{"compound": "NaAgLiRhH6", "space_group": "P3m1, #156", "method": "r2SCAN meta-GGA", "directional harmonic mean hole mass ⟨1/m_h*⟩⁻¹ [m_e]": 0.792, "highest Γ-point phonon frequency of the simulation cell [1/cm]": 1911}